Calculated properties

Q: What does r2SCAN+rVV10 give for I-4 ZnGa2Te4(100) on Fm-3m PbS(100)?
A: The work of separation is 0.253 J/m², the shortest distance across is 3.55 Å and the interface dipole is -0.0154 eV.

Task: estimate the r2SCAN+rVV10 result for P-4m2 AlGaAs2(112) [zincblende (110)]/F-43m BP(110).
Answer: work of separation 1.60 J/m², shortest distance across 2.07 Å and interface dipole -1.00 eV

Q: What does r2SCAN+rVV10 give for Cmc21 Sr2Nb2O7(010)/F-43m InP(100)?
A: The work of separation is 0.643 J/m², the shortest distance across is 2.24 Å and the interface dipole is -0.643 eV.

Q: What does r2SCAN+rVV10 give for Pm-3n Nb3Sn(100)/Pnna GeAsSe(001) (remark: this method failed a lab check: work of separation)?
A: The work of separation is 2.64 J/m².

Q: What does r2SCAN+rVV10 give for R-3 La4Ti3O12(0001)/P63/mmc WSe2(0001)?
A: The work of separation is 0.496 J/m², the shortest distance across is 3.22 Å and the interface dipole is -0.281 eV.

Q: What does r2SCAN+rVV10 give for Pm-3m LaAlO3(110) on P21/m Bi2In4S9(100)?
A: The work of separation is 0.645 J/m², the shortest distance across is 2.07 Å and the interface dipole is -0.348 eV.

Task: estimate the r2SCAN+rVV10 result for Pnnm OsP2(010)/R-3m Ba3V2O8(0001).
Answer: work of separation 0.347 J/m², shortest distance across 3.28 Å and interface dipole 1.02 eV

Q: What does r2SCAN+rVV10 give for Cmc21 Ca3Ti2O7(110)/Pnna BiNbO4(010)?
A: The work of separation is 0.715 J/m², the shortest distance across is 2.25 Å and the interface dipole is 0.0128 eV.

Q: What does r2SCAN+rVV10 give for Fm-3m ScSb(100) on Pm-3m CoGa(110)?
A: The work of separation is 1.83 J/m², the shortest distance across is 2.53 Å and the contact potential is -0.765 eV.

Task: estimate the r2SCAN+rVV10 result for I4/m Nb4N5(100)/Fm-3m Au(100).
Answer: work of separation 1.86 J/m², shortest distance across 2.40 Å and contact potential -1.95 eV

Task: estimate the r2SCAN+rVV10 result for Fm-3m Al(100)/Fd-3m HfMo2(100).
Answer: work of separation 4.19 J/m², shortest distance across 2.60 Å and contact potential 0.580 eV

Task: estimate the r2SCAN+rVV10 result for Fm-3m CaO(100)/Fm-3m MgO(100).
Answer: work of separation 0.473 J/m², shortest distance across 2.21 Å and interface dipole -0.521 eV

Q: What does r2SCAN+rVV10 give for I41/amd Sn(110)/Pnma PdGe(011), fit 3?
A: The work of separation is 1.49 J/m², the shortest distance across is 2.63 Å and the contact potential is -0.194 eV.

Q: What does r2SCAN+rVV10 give for Fd-3m Bi2Ir2O7(111) on Fm-3m Cu(111)?
A: The work of separation is 2.00 J/m², the shortest distance across is 2.04 Å and the contact potential is -0.975 eV.

Task: estimate the r2SCAN+rVV10 result for P63/mmc MoS2(0001)/P4/nmm BaHBr(001).
Answer: work of separation 0.227 J/m², shortest distance across 3.31 Å and interface dipole -0.289 eV

Q: What does r2SCAN+rVV10 give for Pm-3n Nb3Te(111)/Fm-3m Al(111)?
A: The work of separation is 3.20 J/m², the shortest distance across is 2.70 Å and the contact potential is -0.488 eV.

Task: estimate the r2SCAN+rVV10 result for Pm-3m VTc(110)/Ia-3 In2O3(110) (remark: this method failed a lab check: work of separation).
Answer: work of separation 3.02 J/m²

Task: estimate the r2SCAN+rVV10 result for P4/nmm Bi2OS2(001)/I4mm BaSrTi2O6(110) [perovskite (100)].
Answer: work of separation 1.23 J/m², shortest distance across 2.60 Å and interface dipole -0.0598 eV

Q: What does r2SCAN+rVV10 give for R-3m LiRhO2(0001)/Pa-3 SrN2O6(111)?
A: The work of separation is 0.389 J/m², the shortest distance across is 1.97 Å and the interface dipole is -1.90 eV.

Q: What does r2SCAN+rVV10 give for P63/mmc Ti(0001)/Fd-3m Si(111) (remark: this method failed a lab check: work of separation)?
A: The work of separation is 3.87 J/m².

Task: estimate the r2SCAN+rVV10 result for Pbam Ca2SnO4(010) on Fm-3m CaF2(111).
Answer: work of separation 1.04 J/m², shortest distance across 2.13 Å and interface dipole 0.810 eV

Q: What does r2SCAN+rVV10 give for I4/m Ba2CaWO6(112) on F-43m InSb(110)?
A: The work of separation is 0.694 J/m², the shortest distance across is 2.04 Å and the interface dipole is -1.14 eV.

Q: What does r2SCAN+rVV10 give for P6/mmm YSi2(10-11)/Pm-3m LuMg(100)?
A: The work of separation is 2.58 J/m², the shortest distance across is 2.75 Å and the contact potential is 0.877 eV.

Q: What does r2SCAN+rVV10 give for I-42d MgSiAs2(110)/I-42d CuGaSe2(110)?
A: The work of separation is 0.648 J/m², the shortest distance across is 2.24 Å and the interface dipole is -0.223 eV.